Simulation summary

Ruddlesden-Popper Ba5Ti4O13 (stress-free) was studied in HSE06 on r²SCAN+rVV10 geometries (remark: not checked against measurements), where its energy relative to 4 perovskite BaTiO₃ + 1 rock-salt BaO equals -401.4 meV per formula unit.